Computed values

crystal  symmetry  functional  result  measured
monoclinic MgO₃Si  C2/m, No. 12  rigid-ion Morse (force field)  Voigt–Reuss–Hill shear modulus 81.20 GPa; Hill-averaged Young's modulus 205.2 GPa; maximum phonon frequency at Γ (simulation cell) 924.2 cm⁻¹; VRH Poisson's ratio 0.264; longitudinal wave velocity of the polycrystalline aggregate 8.778 km s⁻¹; aggregate shear-wave velocity V_S 4.973 km s⁻¹  MgO3Si (bridgmanite, Pnma): longitudinal speed of sound 10.94 km/s; MgO3Si (orthorhombic perovskite, Pnma): shear modulus 184 GPa; MgO3Si (orthorhombic): Poisson's ratio 0.216 (single crystal, 298 K, Hill average from single-crystal elastic constants, Brillouin scattering); MgO3Si (perovskite, Pnma): transverse speed of sound 6.69 km/s (298 K); MgO3Si (phase not stated): Young's modulus 90 GPa (ceramic)
Al4PSbAs2  Cm  PET-MAD-S 1.6 (machine-learned potential)  Voigt–Reuss–Hill shear modulus 37.41 GPa; Hill-averaged Young's modulus 94.08 GPa; maximum phonon frequency at Γ (simulation cell) 404.8 cm⁻¹; Al₄PAs₃–Al₄PSb₃ mixing energy (Cm endmembers as reference) 23.40 meV per atom; VRH Poisson's ratio 0.258; empirical Vickers hardness estimate 5.649 GPa  -
trigonal GeN₆Si₂Zn₃  P31m, No. 157  PBE  Voigt–Reuss–Hill shear modulus 85.26 GPa; Hill-averaged Young's modulus 216.8 GPa; single-crystal elastic constant C11 276.9 GPa; single-crystal elastic constant C12 108.5 GPa; single-crystal elastic constant C13 76.42 GPa; single-crystal elastic constant C33 346.0 GPa  -
monoclinic Ge₃N₈Si₃  C2, No. 5  MACE-MPA-0 (machine-learned potential)  Voigt–Reuss–Hill shear modulus 116.8 GPa; Hill-averaged Young's modulus 295.6 GPa  -
orthorhombic AuLa₂Pt₃Si₄  Amm2, No. 38  PET-OMat-S (machine-learned potential)  Voigt–Reuss–Hill shear modulus 39.70 GPa; Hill-averaged Young's modulus 107.3 GPa  -
monoclinic GeN₄Sn₂  P2₁/m, No. 11  PBEsol  Voigt–Reuss–Hill shear modulus 40.99 GPa; Hill-averaged Young's modulus 111.8 GPa; maximum phonon frequency at Γ (simulation cell) 833.7 cm⁻¹; Ge₃N₄–Sn₃N₄ mixing energy (P63/m endmembers as reference) 35.81 meV per atom; VRH Poisson's ratio 0.363; empirical Vickers hardness estimate 6.190 GPa  -
monoclinic As₂NbP₄Ta₅  Cm, No. 8  MACE-MPA-0 (machine-learned potential)  Voigt–Reuss–Hill shear modulus 124.5 GPa; Hill-averaged Young's modulus 311.2 GPa; maximum phonon frequency at Γ (simulation cell) 351.0 cm⁻¹; Nb₃AsP₂–Ta₃AsP₂ mixing energy (Cm endmembers as reference) 3.016 meV per atom; VRH Poisson's ratio 0.249; longitudinal wave velocity of the polycrystalline aggregate 5.850 km s⁻¹  -
cubic C  Fd3̄m, No. 227  MEAM (force field)  Voigt–Reuss–Hill shear modulus 291.4 GPa; Hill-averaged Young's modulus 717.5 GPa; single-crystal elastic constant C11 641.6 GPa; single-crystal elastic constant C12 346.2 GPa; single-crystal elastic constant C44 458.2 GPa; VRH Poisson's ratio 0.231  shear modulus 535.7 GPa (diamond, isotropic polycrystal average), Young's modulus 1000 GPa (diamond, type IIa), C11 1076.4 GPa (cubic, 298 K), C12 125 GPa (diamond, 300 K), C44 578 GPa (diamond, single crystal, 298 K, adiabatic), Poisson's ratio 0.07 (diamond, indenter)